Q: What does HISS give for the zinc–platinum complex (Zn_{Si}–Pt_{Si}) in diamond cubic elemental silicon (net spin moment: 0 μB for charge 0, 1 μB for charge -1) (remark: such values missed their lab check)?
A: The vertical luminescence energy for conduction-band electron capture, initial defect charge 0 is 0.20 eV, the E_abs for electron photoemission to the conduction band from q = -1 (vertical) is 0.54 eV, the vertical emission energy for radiative hole capture at charge state -1 is 0.88 eV and the E_abs for hole photoemission to the valence band from q = 0 (vertical) is 1.22 eV.

Task: estimate the ωB97M-V//r2SCAN+rVV10 result for the reaction NH2* + Hacac → acac* + NH3 (Hacac = acetylacetone (enol)) on AlN(0001) with 75% of the surface Al atoms bearing NH2 and 25% bearing NH3 (surface cell area 1.00 nm²) (remark: not checked against measurements; the polar slab has an unscreened field).
Answer: reaction energy including product desorption, relative to the separated reactants 0.59 eV

Q: What does rev-vdW-DF2 give for one Hf dopant at a first-layer Ti lattice site of the Ti(0001) slab (remark: magnetic, but relaxed without spin)?
A: The Hf z-coordinate relative to the top atoms of the clean slab (positive towards vacuum) is 0.33 angstrom, the Δr(Hf) relative to the lattice site is 0.33 angstrom, the distance between Hf and the closest Ti atom is 2.94 angstrom, the Bader charge of the hafnium atom is -0.35 e and the maximum host-atom displacement is 0.06 angstrom.

Task: estimate the DD-PBE0 result for hydrogen interstitial (H_i) in a-InGaZnO4 quenched at a rate of 3 K/ps (structure 8, 168 atoms per cell, E_F = E_C, μ = ½E(H2)) (remark: a learned potential made the glass; the activation energy is too high, to judge by measurements).
Answer: E_f + E_m (lowest formation energy, long-range migration barrier), q = +1 0.68 eV

Task: estimate the r2SCAN + Boltzmann transport with a constant mean free path result for Lu2Ni12P7 (P-6, No. 174) (DFT-r2SCAN optimised crystal structure) (remark: this method missed its lab check; a component's sign depends on the scattering that is assumed; the bands' parts of the mean Hall coefficient nearly cancel, so unequal scattering could change even its sign; so anisotropic that a polycrystal's value can lie far from the mean).
Answer: normal Hall coefficient at 295 K (low field along a, negative for n-type conduction) -0.508 ×10⁻¹⁰ m³/C, normal Hall coefficient at 295 K in a weak magnetic field parallel to c (negative for n-type conduction) 10.1 ×10⁻¹⁰ m³/C and orientationally averaged weak-field ordinary Hall coefficient at 295 K 3.04 ×10⁻¹⁰ m³/C

Task: estimate the BEEF-vdW on rescaled rev-vdW-DF2 geometries result for Cu in place of one Si atom 2.7 Å below the Si-terminated hexagonal MoSi2(10-11) surface (remark: the same calculation in rev-vdW-DF2 missed its lab check on pure metals).
Answer: Cu-for-Si substitution energy vs. solid copper and silicon 1.06 eV and ΔE_seg (this site minus the equivalent site at 4.5 Å depth) -0.12 eV

Task: estimate the transition-state theory on rev-vdW-DF2//r2SCAN+rVV10 result for the reaction N-H* + Ru(C6H6)(chd) → N-Ru(C6H6)(chd·H)* (Ru(C6H6)(chd) = (benzene)(1,3-cyclohexadiene)ruthenium) on NH2/NH-terminated amorphous Si3N4 (4.3 NH2/nm², 4.3 NH/nm²) (lateral cell area 1.16 nm², under 10 Pa of gas) (remark: this method missed its lab check on sticking probabilities; a lower path may exist; its edge-sharing tetrahedra may be unusually reactive; one patch of a glass that a learned potential made; other bonds change too; the product can fall back, so it assumes a further step that takes 1 s; the slab has a lower form).
Answer: common logarithm of the net per-site reaction rate in s⁻¹ at 150 °C, competition from other reactions ignored -17.5, common logarithm of the net per-site reaction rate in s⁻¹ at 250 °C, competition from other reactions ignored -17.1, common logarithm of the net per-site reaction rate in s⁻¹ at 350 °C, competition from other reactions ignored -16.8 and common logarithm of the net per-site reaction rate in s⁻¹ at 450 °C, competition from other reactions ignored -16.6

Task: estimate the r2SCAN-D4/SMD//B3LYP-D4 with 12 explicit outer waters result for the aqueous equilibrium [RuO2(OH)(H2O)2]⁺ ⇌ [RuO(OH)4] + H⁺ (remark: the same calculation in ωB97M-V/SMD missed its lab check; the method's mean absolute error on like measurements is 2.6 log units; a closed shell was kept, though an open one is lower; a structure keeps a stray imaginary mode).
Answer: acidity constant pK_a at 25 °C -1.4